r2SCAN meta-GGA gives K2Cu3US5 (Cmcm, #63) a vibrational free energy (50 K) of 30 meV/atom, a vibrational free energy (100 K) of 26 meV/atom, a vibrational free energy (200 K) of 6 meV/atom, a vibrational free energy (298 K) of -25 meV/atom, a vibrational free energy (600 K) of -162 meV/atom and a vibrational free energy (1000 K) of -404 meV/atom.

r2SCAN meta-GGA gives zirconium oxysulfate (Pnma, #62) (remark: has imaginary modes) an electronic permittivity of 2.84, a refractive index of 1.69, a birefringence of 0.086, a reflectance below the gap of 0.065, an electronic polarisability of 10.3 Å³ per formula unit and a highest polar longitudinal frequency of 1276 cm-1.

r²SCAN+rVV10 and HSE06 gives Mg4MnTe4S (I-4, #82) an elastic constant (C16) of 5.9 GPa.

r2SCAN meta-GGA gives Aurivillius-phase calcium bismuth tantalate (Cmc2_1, #36) a largest Pockels coefficient of 15.2 pm/V, a largest n3r of 181 pm/V and a largest n3r over the permittivity along the field of 3.24 pm/V.

r2SCAN meta-GGA gives scheelite-type potassium perrhenate an electron Frohlich coupling of 6.90, a hole Frohlich coupling of 10.1 and a mean longitudinal polar phonon of 32 meV.

r2SCAN meta-GGA predicts that PbTi2O6 (C2/m) has a band gap's slope at 300 K (by vibrations at a fixed lattice) of -0.24 meV/K, a band gap's zero point shift (by vibrations at a fixed lattice) of -297 meV and a band gap's shift at 300 K (by vibrations at a fixed lattice) of -329 meV.

HSE06+SOC gives holes in TaSbF10 (P-1, #2) (remark: The holes are so heavy that they may hop rather than move in bands, which the calculation assumes) a Seebeck coefficient at 300 K (doping 1e+18 per cm³) of 769 μV/K, a Seebeck coefficient at 300 K (doping 1e+19 per cm³) of 571 μV/K, a Seebeck coefficient at 300 K (doping 1e+20 per cm³) of 374 μV/K and a Seebeck coefficient at 300 K (doping 1e+21 per cm³) of 187 μV/K.

r²SCAN+U gives AgMnPdO4 (Imma, #74) (T = 300 K) a lattice thermal conductivity (a) of 4.7 W/(m K), a lattice thermal conductivity (b) of 5.9 W/(m K) and a lattice thermal conductivity (c) of 3.4 W/(m K).